DFT results

- α-Al2O3 (R-3c), interstitial Al, net spin 0 μB at charge +3 and 1 μB at charge +2: DFT-HSE06 (remark: one charge is never the lowest (negative U); from an extrapolated curve; such barriers missed their lab check, and real ones can be far lower) Marcus capture barrier (electron capture at charge +3) 0.22 eV, Marcus capture barrier (hole capture at charge +2) 1.59 eV
- HfSiO4 (I41/amd), Zn on Hf's site, net spin 1 μB at charge -1 and 0 μB at charge -2: DD-r2SCAN (remark: one charge is never the lowest (negative U); the carrier changes its orbital on the way; such barriers missed their lab check, and real ones can be far lower) Marcus capture barrier (hole capture at charge -2) 0.05 eV
- ordered Hf0.5Zr0.5O2 (#7), (W_Hf + H_i) complex, total spin moment of 2 μB in the -1 charge state and 1 μB in the -2 charge state, with a metastable structure in the -2 charge state: DFT-r2SCAN (remark: the host also self-traps holes; from an extrapolated curve; such barriers missed their lab check, and real ones can be far lower) Marcus capture barrier (hole capture at charge -2) 1.87 eV
- 4H-SiC, (C_Si + Cl_C) complex, C at the h site, Si at the k site, total moment 1 μB for q = +2 and 0 μB for q = +1, metastable geometry for q = +2: HISS (remark: other motions may carry the capture; such barriers missed their lab check, and real ones can be far lower) Marcus capture barrier (electron capture at charge +2) 0.13 eV
- diamond cubic Si (#227), (B_Si + Mn_i) complex, net spin moment: 5 μB for charge +1, 4 μB for charge 0: DD-r2SCAN (remark: such barriers missed their lab check, and real ones can be far lower) Marcus capture barrier (electron capture at charge +1) 0.52 eV, classical capture barrier from the configuration-coordinate curves (hole capture at charge 0) 1.05 eV, Marcus capture barrier (hole capture at charge 0) 1.19 eV
- BN (#216), B_N, net spin moment: 2 μB for charge 0, 1 μB for charge -1: HISS (remark: the spin is unsure; such barriers missed their lab check, and real ones can be far lower) Marcus capture barrier (electron capture at charge 0) 2.39 eV, Marcus capture barrier (hole capture at charge -1) 1.33 eV
- diamond-cubic Ge (#227), (S_Ge + Sn_Ge) complex, net spin moment: 0 μB for charge +2, 1 μB for charge +1: DFT-HSE06 (remark: such barriers missed their lab check, and real ones can be far lower) Marcus capture barrier (electron capture at charge +2) 1.41 eV, classical capture barrier from the configuration-coordinate curves (hole capture at charge +1) 0.44 eV, Marcus capture barrier (hole capture at charge +1) 0.64 eV
- MgO (Fm-3m), vanadium (V, which isn't a vacancy) on Mg's site, net spin 1 μB at charge +2 and 2 μB at charge +1: DFT-r2SCAN (remark: the carrier changes its orbital on the way; such barriers missed their lab check, and real ones can be far lower) Marcus capture barrier (electron capture at charge +2) 2.17 eV, Marcus capture barrier (hole capture at charge +1) 0.01 eV